compound  space group  system  functional  remark  result
amorphous InGaZnO_x (In/Ga/Zn molar ratio 2/2/1)  -  O atom (bonded to 2 In, 1 Ga and 1 Zn at 1.96 to 2.25 Å), defect-free, quenched sample 3  r2SCAN  such values missed their lab check; a learned potential made the glass  nuclear quadrupole coupling constant C_Q of ¹⁷O 3.61 MHz; quadrupolar asymmetry parameter η_Q 0.28
OSG network (SiCOH) of composition Si₂₇C₁₈O₄₅H₅₄ with 1.5 silicon atoms per CH3 group  -  reaction Si-CH3 + H2O → Si-OH + CH4 of one molecule with one Si-CH3 bond, at one 1.83 Å bond picked as typical, with the attacked Si bonded to 3 O and 1 C, and the leaving C to 3 H and 1 Si at angles of 108°, 111° and 113° to the bond, in the product  r²SCAN+rVV10  the glass is a bond-switching model  separation between the Si under attack and the incoming molecule's O 1.62 Å
the aqueous cleavage of the Si-O bond of Si(OH)2(O⁻)-OSiH3 (a cluster model of SiO2 in an alkali) by acid hydrolysis with H3O⁺  -  3 further explicit waters, etchant at 1 mol/L, an alternative to the lowest path found, associative path  r²SCAN-D4/SMD//B3LYP-D4  this method missed its lab check  Gibbs free energy barrier at 25 °C (largest rise from the reactants or any preceding minimum) 66.6 kJ/mol
clean anatase-TiO₂(101) slab  -  surface Ti atom (bonded to 5 O, and to F of the adsorbate; 0.7 Å below the adsorbate-free surface's top heavy atom; one of 2 alike) beside reacted MoF6 (split into F5Mo (on O and Ti) and F (on Ti)), coverage 0.86 per nm²  PBEsol ΔSCF on r²SCAN+rVV10 geometries  its lab check passed, but had no case like this; other products may be lower; less sure for a transition metal in a compound  ΔBE(Ti 2p3/2) vs. the substrate peak -0.03 eV
HfO₂ (polar orthorhombic, No. 29) doped with In and Ta on 6.25% and 6.25% of the cation sites respectively  -  stress-free, one quasi-random Hf28In2Ta2O64 cell  r²SCAN+rVV10  -  ECN of In 6.6; mean bond length around In 2.192 Å; ECN of Hf 6.8; mean bond length around Hf 2.130 Å; ECN of Ta 6.6; mean bond length around Ta 2.045 Å
beta-Si3N4  P63/m  Al on Si's site, charge -1, no free-carrier scattering, averaged over directions  HSE06 (partly with r²SCAN force constants) + T-matrix and Boltzmann transport  the same calculation in r2SCAN missed its lab check on dopants that give free carriers; the defect's scattering is probably a little low; this method makes the pure crystal's conductivity far too high  lattice thermal conductivity at room temperature for a defect concentration of 1 × 10¹⁷ cm⁻³ 204 W/(m·K); lattice component of the thermal conductivity at room temperature with 1 × 10¹⁸ defects per cm³ 204 W/(m·K); k_L (300 K, defect conc. 1e19 cm⁻³) 198 W/(m·K); κ_L at room temperature with 1 × 10²⁰ defects/cm³ 162 W/(m·K); lattice thermal conductivity (LTC) with 1 × 10^21 defects/cm^3 at room temperature 88.8 W/(m·K)
clean NiAl(110)  -  Cl atom (bonded to Al and 2 Ni of the surface) of reacted PCl3 (split into P (on Al and Ni) and 3 × Cl (on Al and Ni)), coverage 1.08 per nm²  r²SCAN on r²SCAN+rVV10 geometries  other products may be lower  Bader atomic charge q(Cl) in the electronic ground state -0.68 e; Bader charge of Cl with the core hole (hole charge included) -0.12 e; adsorbate Bader electron gain in the core-hole state (overstates charge transfer) 0.54
bare, distorted (100) surface of cubic TaN  -  surface Ta atom (bonded to 5 N, and to Cl of the adsorbate; 0.6 Å below the adsorbate-free surface's top heavy atom; one of 3 alike) beside reacted SiHCl3 (split into Cl2HSi (on Ta) and Cl (on Ta)), coverage 0.65 per nm²  r²SCAN ΔSCF on r²SCAN+rVV10 geometries  its lab check passed, but had no case like this; the thin slab distorts; the surface is metastable, as it has a lower form; the slab is probably too thin, so it may be 0.4 eV off; other products may be lower  ΔBE(Ta 4f7/2) vs. the substrate peak 0.00 eV; initial-state component of the Ta 4f7/2 binding energy shift with respect to the substrate line -0.08 eV; final-state term of ΔE_B(Ta 4f7/2) relative to the substrate peak 0.08 eV
reaction MeCpH* → (MeCp)* + H* on Ir(211)  -  MeCpH: 1-methylcyclopentadiene  harmonic transition-state theory on r²SCAN+rVV10//rev-vdW-DF2  the same calculation in rev-vdW-DF2 missed its lab check on barriers  decadic logarithm of the forward rate coefficient in s⁻¹ at 200 °C 6.8; decadic logarithm of the forward rate coefficient in s⁻¹ at 300 °C 7.9; decadic logarithm of the forward rate coefficient in s⁻¹ at 400 °C 8.7; log10 k_b (s⁻¹ per site, unit coverages) at 300 °C 3.3; log10 γ at 300 °C, γ = reaction probability per gas-surface collision 0.0
aluminium nitride  -  Mo incorporated on the Al sublattice (Mo_Al), in its lowest form at each charge  DD-r²SCAN  not checked against measurements  ΔV_rel (q = +1, E_F = E_V) 5.3 Å³; Ω_rel for q = +1 with E_F at the conduction-band minimum 12.3 Å³; dE_f/dε_∥ ((001) biaxial strain, tension positive, charge state +1, E_F = E_VBM) -78 meV/%; strain derivative of the defect formation energy under uniaxial tension along [100], charge state +1, Fermi level at the VBM -28 meV/%
α-cristobalite SiO2(101) with 2.4 OSiMe3 and 2.4 OH per nm²  -  surface C atom (bonded to 3 H, and to C of the adsorbate; 0.1 Å below the adsorbate-free surface's top heavy atom) beside reacted MeCHO (turned into C3H7O (with CH3 from the slab, on Si)), coverage 0.61 per nm²  r²SCAN on r²SCAN+rVV10 geometries  one of several forms of this termination; other products may be lower  Bader atomic charge q(C) in the electronic ground state -0.01 e; Bader charge of C with the core hole (hole charge included) -1.09 e
the gas-phase dissociation AlMe(OtBu)⁺ → AlMe⁺ + OtBu  -  -  ωB97M-V//ωB97X-D3(BJ)  not checked against measurements  dissociation energy (T = 0 K) 4.96 eV
gallium mononitride  P6₃mc, No. 186  ordered alloy with cadmium at a site fraction x = 1/8 on the gallium sublattice, wurtzite structure, neutral Ga7CdN8 cell of symmetry P3m1, in shear on (10-10) along [-12-10], other stresses relaxed  r2SCAN  run without spin, though a magnetic state lies lower at the highest stress  true shear stress at a shear strain of 21% 14.7 GPa; true shear stress at a shear strain of 24.5% 15.6 GPa; true shear stress at a shear strain of 28% 15.2 GPa
single Cl atom adsorbed on the fcc Cu(111) surface in each periodic cell  -  89 Å² surface cell  LAK + Boltzmann transport  the same calculation in r2SCAN missed its lab check  fraction of drift momentum lost in surface scattering, 1 - p (0 if specular) 0.334; thickness-normalized surface resistivity contribution, Δρ·t per surface, thick film 3.92 μΩ cm nm; diffuse scattering cross-section per defect, σ_diff 11.6 Å²; resistivity-thickness product increment from surface defects, per unit areal density (1 nm⁻²), referenced to the clean surface 1.36 μΩ cm nm
tetragonal (P42/nmc) Hf0.5Zr0.5O2 with S on 3.12% of the anion sites  -  stress-free, one quasi-random Hf16Zr16O62S2 cell  HSE06  not checked against measurements; the tetragonal cell is distorted, and is tetragonal only on average  shortest lattice parameter of the pseudocubic cell 5.120 Å; intermediate pseudo-cubic cell parameter 5.135 Å; longest pseudocubic axis 5.286 Å
oxygen atom at a regular site near the amorphous Al₂O₃/amorphous InGaZnO₄ interface  -  3.9 Å into the amorphous InGaZnO4 from interface 2, total charge +1, reaction: O-H → H on another O, sought towards the channel's middle  HSE06  one path at one site in one model; may include a change elsewhere in the stack; the reactants have a lower arrangement; the products have a lower arrangement; not checked against measurements  reaction energy (negative = exothermic) -0.53 eV
amorphous InGaZnO_x (In/Ga/Zn molar ratio 1/2/1)  -  In atom (bonded to 5 O at 2.07 to 2.24 Å), defect-free, quenched sample 2  r2SCAN  such values missed their lab check, which had only other elements; a learned potential made the glass  C_Q(¹¹⁵In) 286 MHz; quadrupolar asymmetry parameter η_Q 0.41
dissociation of adsorbed MoO₂(C₂H₅)Br into adsorbed MoO₂(C₂H₄)Br and H on Mo(110)  -  -  RPBE//rev-vdW-DF2  this method puts whole depositions too far uphill  surface reaction energy ΔE, each adsorbate in its own cell -0.31 eV
gaseous GeH3(NEtMe)  -  name: (ethylmethylamino)germane  ωB97X-D3(BJ)  -  Hirshfeld charge on Ge 0.33 e; lowest partial atomic charge (Hirshfeld) on a lone hydrogen attached to the central germanium -0.08 e; highest Hirshfeld charge on a terminal H atom bonded to the central Ge -0.06 e; Hirshfeld group charge of the methylethylamido (NMeEt) ligand -0.13 e
gas-phase dissociative electron attachment e⁻ + AlMe2(OSiMe3) → AlMe2 + OSiMe3⁻  -  -  PBE0-D3(BJ)//ωB97X-D3(BJ)  not checked against measurements  thermodynamic threshold (T = 0 K) 2.86 eV
SiH₃SiH₂SiH₂(ads) → SiH₂SiH₂(ads) + SiH₃(ads) on RhSi(011) with Si termination, MnP structure type, axes b < a < c  -  -  r²SCAN+rVV10//rev-vdW-DF2  not checked against measurements  surface reaction energy ΔE, each adsorbate in its own cell -0.95 eV
cubic MoAl₁₂  Im3̄, No. 204  r2SCAN structure  LAK + Boltzmann transport with a constant mean free path  the same calculation in r2SCAN missed its lab check  1/(e·abs(mean R_H)) at 295 K 1.26 ×10²² cm⁻³; Hall mobility per nm of mean free path at 295 K 2.25 cm² V⁻¹ s⁻¹
tetragonal (P42/nmc) HfO2 with Y on 6.25% of the cation sites and compensating vacancies on 1.56% of the O sites  -  clamped to the polar phase's (001) plane at -1% biaxial strain, in its own lowest orientation, one quasi-random Hf30Y2O63 cell  PBEsol  the same calculation in r2SCAN+rVV10 missed its lab check; functionals disagree widely  direction-averaged clamped-strain static permittivity 61.1; zero-frequency out-of-plane permittivity, strain-clamped, with in-plane fourfold axis 82.0; lowest eigenvalue of the clamped static dielectric tensor 20.6; intermediate principal static dielectric constant at constant strain 54.7; largest eigenvalue of the static dielectric tensor at fixed strain 108.0
SiO₂/Si₀.₇₅Ge₀.₂₅(001) system with the in-plane lattice parameter fixed to that of Si  -  Ge atom (bonded to 2 Si at 2.41 to 2.53 Å and 1 Ge at 2.44 Å; 2.0 Å from the defect's centre; 5.8 Å into the Si0.75Ge0.25 from the interface) at a Si vacancy (charge 0; 4.8 Å into the Si0.75Ge0.25 from the interface) in a stack  PBEsol ΔSCF on HSE06 geometries  atoms' shifts narrowly missed their lab check; one small model of the interface; the alloy is an ordered stand-in  Ge 2p BE shift vs. the same atom without the defect -0.11 eV; Ge 2p ΔBE, initial-state part (with defect minus without, same atom) 0.08 eV; core-hole screening contribution to the Ge 2p shift with respect to the same atom in the absence of the defect -0.19 eV